Computed values

According to r²SCAN, Ge_i in diamond-cubic Ge in Fd-3m (lowest formation energy configuration for each q) has a relaxation volume (charge +2, Fermi level at the valence band top) of 25.4 Å³, a relaxation volume (charge +2, Fermi level at the conduction band bottom) of 40.3 Å³, a slope of the formation energy with tensile biaxial strain in the (001) plane (charge +2, Fermi level at the valence band top) of -148 meV/% and a slope of the formation energy with tensile strain under uniaxial stress along [110] (charge +2, Fermi level at the valence band top) of -73 meV/%. At the r²SCAN level, Li_Mg in rock-salt MgO (lowest formation energy configuration for each q) (remark: not checked against measurements) shows a relaxation volume (charge -1, Fermi level at the valence band top) of 0.1 Å³, a relaxation volume (charge -1, Fermi level at the conduction band bottom) of -9.7 Å³, a slope of the formation energy with tensile biaxial strain in the (001) plane (charge -1, Fermi level at the valence band top) of -2 meV/% and a slope of the formation energy with tensile strain under uniaxial stress along [110] (charge -1, Fermi level at the valence band top) of -1 meV/%. According to HSE, N on O's site in cubic Sc2O3 in Ia-3 (in its lowest form at each charge) (remark: not checked against measurements) has a relaxation volume (charge +2, Fermi level at the valence band top) of 5.5 Å³ and a relaxation volume (charge +2, Fermi level at the conduction band bottom) of 8.1 Å³. At the r²SCAN level, Ti_Ni in NiSi2 in Fm-3m (remark: not checked against measurements) shows a relaxation volume of 13.1 Å³, a slope of the formation energy with tensile biaxial strain in the (001) plane of -81 meV/% and a slope of the formation energy with tensile strain under uniaxial stress along [100] of -24 meV/%. According to DD-r2SCAN, the V_Al-H_i associate in rhombohedral AlLaO3 (lowest formation energy configuration for each q) (remark: rough, as the host's stress is far from linear; not checked against measurements) has a relaxation volume (charge -2, Fermi level at the valence band top) of 6.9 Å³, a relaxation volume (charge -2, Fermi level at the conduction band bottom) of 9.6 Å³, a slope of the formation energy with tensile biaxial strain in the (001) plane (charge -2, Fermi level at the valence band top) of -147 meV/%, a slope of the formation energy with tensile strain under uniaxial stress along [100] (charge -2, Fermi level at the valence band top, minimum over orientations) of -69 meV/% and a slope of the formation energy with tensile strain under uniaxial stress along [100] (charge -2, Fermi level at the valence band top, maximum over orientations) of -11 meV/%. According to r²SCAN, the N_O-Cu_i associate in α-quartz O2Si (lowest formation energy configuration for each q) (remark: not checked against measurements) has a relaxation volume (charge +2, Fermi level at the valence band top) of 5.5 Å³ and a relaxation volume (charge +2, Fermi level at the conduction band bottom) of 35.3 Å³. According to r²SCAN, Re_Cu in Cu in Fm-3m has a relaxation volume (216-site supercell) of 4.5 Å³, a distance from the defect atom to the nearest Cu atom of 2.56 Å and a Bader charge of the Re defect atom of 0.00 e. According to RPBE, P on Fe's site in bcc Fe in Im-3m (remark: this method missed its lab check) has a relaxation volume of 0.8 Å³, a slope of the formation energy with tensile biaxial strain in the (110) plane of -10 meV/% and a slope of the formation energy with tensile strain under uniaxial stress along [100] of -3 meV/%. At the r²SCAN level, Pd_Si in Pd2Si in P-62m (Si 2c site) (remark: the crystal distorts easily, so it may depend on the cell; a host atom left its site as it relaxed; may depend on the cell's size) shows a relaxation volume (180-site supercell) of 12.4 Å³, a distance from the defect atom to the nearest Si atom of 2.51 Å and a Bader charge of the Pd defect atom of -0.33 e. At the r²SCAN level, Mo vacancy in Al8Mo3 in C2/m (the 2a Mo site, cell with β = 101°) shows a relaxation volume (220-site supercell) of -1.6 Å³ and a distance from the vacant site to the nearest Al atom of 2.49 Å. According to r²SCAN, interstitial Ge in 4H-SiC in P63mc (in the lowest form on its migration path) (remark: a rival form or path lies close; not checked against measurements) has a relaxation volume (charge +2, Fermi level at the valence band top) of 14.8 Å³ and a relaxation volume (charge +2, Fermi level at the conduction band bottom) of 15.5 Å³. According to r²SCAN, Ti_Al in fcc Al (remark: the same calculation in PBEsol missed its lab check) has a relaxation volume of 0.6 Å³, a slope of the formation energy with tensile biaxial strain in the (111) plane of -4 meV/% and a slope of the formation energy with tensile strain under uniaxial stress along [100] of -1 meV/%. At the HSE level, the N_O-H_i associate in cuprite Cu2O (lowest formation energy configuration for each q) (remark: not checked against measurements) shows a relaxation volume (charge 0) of 1.7 Å³, a slope of the formation energy with tensile biaxial strain in the (001) plane (charge 0, minimum over orientations) of -25 meV/%, a slope of the formation energy with tensile biaxial strain in the (001) plane (charge 0, maximum over orientations) of 7 meV/%, a slope of the formation energy with tensile strain under uniaxial stress along [110] (charge 0, minimum over orientations) of -22 meV/% and a slope of the formation energy with tensile strain under uniaxial stress along [110] (charge 0, maximum over orientations) of 13 meV/%. According to GGA-PBEsol, the Ni_Mo-V_Mo associate in Mo in Im-3m (in the lowest-lying minimum on its diffusion path) (remark: this method missed its lab check) has a relaxation volume of -10.0 Å³. According to GGA-PBEsol, Ti_Ni in β-AlNi (remark: not checked against measurements) has a relaxation volume of 9.2 Å³, a local moment on the solute of 0.0 μB, a change in the total moment from the defect of 0.0 μB, a slope of the formation energy with tensile biaxial strain in the (001) plane of -69 meV/% and a slope of the formation energy with tensile strain under uniaxial stress along [100] of -21 meV/%. According to GGA-PBEsol, Ni_i in CuAu-I ordered As2GaIn in P-4m2 (ordered alloy, lowest-energy configuration along the migration path) (remark: a rival form or path lies close; not checked against measurements) has a relaxation volume (charge 0) of 6.9 Å³.